DFT results

Task: estimate the r²SCAN+D3(BJ)-ATM result for K₂VBr₆(001) surface in C2/m, No. 12 (5.9 Å thick layer).
Answer: largest spin moment on one atom 1.086 μB

Task: estimate the PBEsol result for hexagonal HoH₃O₃.
Answer: largest spin moment on one atom 3.902 μB